DFT results

titanium disilicide (Fddd), at stoichiometry, cell setting with a < b < c
functional: RPBE + transition-state theory with r²SCAN vibrations
remark: the same calculation in r2SCAN missed its lab check on diffusion in compounds; leaves out a mechanism that could be faster; a lower path may exist
diffusion activation energy Q of Ti along [010] for net transport, not tracer diffusion, at 300 °C: 4.78 eV
log₁₀ of the b-axis Ti diffusivity for net mass transport (not the tracer diffusivity) in cm²/s at 100 °C: -62.9
log₁₀ of the b-axis Ti diffusivity for net mass transport (not the tracer diffusivity) in cm²/s at 300 °C: -40.3
log₁₀ of the b-axis Ti diffusivity for net mass transport (not the tracer diffusivity) in cm²/s at 400 °C: -34.1